{"compound": "oxygen vacancy near the a-SiO2/a-InGaZnO4 interface", "system": "5.9 Å into the amorphous SiO2 from interface 2, total charge 0, reaction: Si-Si + a free H atom → Si• + H-Si, or a bridge of H", "method": "HSE06", "remark": "one path at one site in one model; not checked against measurements", "energy of the initial state relative to the neutral site alone and a free H atom [eV]": 0.04, "energy of the transition state relative to the neutral site alone and a free H atom [eV]": 0.10}